DFT results

formula & case & method & remark & result \\
\hline
silanol-terminated SiO$_{2}$ (α-cristobalite, (101) face) with 4.9 single ≡Si–OH sites per nm² & N atom (in C6H20HfN3O3Zr; bonded to 2 C and Zr; one of 3 alike) of the adsorbed product of the step Hf-O-H* + Zr(NMe2)4 → Hf-O-Zr(NMe2)3* + HNMe2 (earlier: HfCl4 binds at O-H and loses Cl as HCl, then H2O replaces the grafted group's Cl with OH, releasing HCl (three times)), adsorbate coverage of 0.61 per nm² & r2SCAN+rVV10 & the product may have lower forms & shortest bond length N-C 1.44 Å; longest bond length N-C 1.45 Å; bond length N-Zr 2.04 Å; height above the adsorbate-free surface's top heavy atom 2.3 Å \\
hydroxylated monoclinic HfO2(001), with 7.6 bridging OH per nm² & N atom (in C6H16HfN2; bonded to 2 C and Hf, and to Hf of the surface) of the adsorbed product of the step O-H* + O-Hf(NEtMe)3* → (O)2Hf(NEtMe)2* + HNEtMe (earlier: Hf(NEtMe)4 binds at O-H and loses NEtMe as HNEtMe), coverage 0.95 per nm² & r2SCAN+rVV10 & the product may have lower forms & shortest bond length N-C 1.46 Å; longest bond length N-C 1.49 Å; bond length N-Hf 2.22 Å; bond length N-Hf (to the surface) 2.35 Å; height above the adsorbate-free surface's top heavy atom 1.2 Å \\
adsorbate-free Mo(110) & N atom (in C2H6N; bonded to 2 C, and to 2 Mo of the surface) of reacted Ta(NMe2)5 (split into C8H24N4Ta (on Mo) and C2H6N (on Mo)), adsorbate coverage of 0.89 per nm² & r2SCAN+rVV10 & other products may be lower & shortest bond length N-C 1.46 Å; longest bond length N-C 1.47 Å; shortest bond length N-Mo (to the surface) 2.16 Å; longest bond length N-Mo (to the surface) 2.25 Å; height above the adsorbate-free surface's top heavy atom 1.9 Å \\